Simulation summary

Task: estimate the r2SCAN meta-GGA result for H occupying an interstitial site at the CsCl-type NiAl Σ5 (210)/[001] symmetric tilt grain boundary (1.36 solutes per nm² of boundary).
Answer: shortest H–Ni interatomic distance 1.61 angstrom, Bader partial charge on the H solute -0.31 e and grain boundary expansion relative to the clean boundary, measured along the boundary normal 0.03 angstrom

Task: estimate the rev-vdW-DF2//r2SCAN+rVV10 result for the reaction H2(g) → H* + H* (dissociative adsorption; H goes to the In adatom and H to the In rest atom) at an adatom and the nearest rest atom (bare In and bare In) on clean InN(0001) surface with indium adatoms in a (2×2) arrangement (surface cell area 1.30 nm²) (remark: r2SCAN+rVV10 missed its lab check on barriers; its electronic state is in doubt; the path was followed in a higher electronic state).
Answer: relative energy of the transition state (zero = separated reactants) 0.53 eV